Simulation summary

Within DFT (r2SCAN), V_W⁰ (site 5 of 6) in TiTaW14 (No. 65) (32-atom cell) is found to have a N(E) within ~0.4 eV of E_F of 0.513 states/eV per atom.
Within DFT (r2SCAN), LaSn (No. 11) is found to have a N(E) within ~0.4 eV of E_F of 0.727 states/eV per atom, a modulus of rigidity (Hill average) of 32.96 GPa, a VRH-averaged elastic modulus E of 83.44 GPa, a ν (Hill average) of 0.266, an aggregate compressional wave velocity V_P of 3.949 km s⁻¹ and a transverse elastic wave velocity in the polycrystal of 2.230 km s⁻¹.
Rh6Al2B (No. 225) was studied in optB88-vdW, where its N(E) within ~0.4 eV of E_F equals 0.741 states/eV per atom.
Within DFT (LDA), As substituting for Al in Co2FeAl (Fm-3m) (1 in 8) is found to have a N(E) within ~0.4 eV of E_F of 0.816 states/eV per atom, a near-E_F spin polarization of -45.92 %, a net μ_spin per cell of 39.68 Bohr magnetons and a largest single-site spin moment (m_max) of 2.610 Bohr magnetons.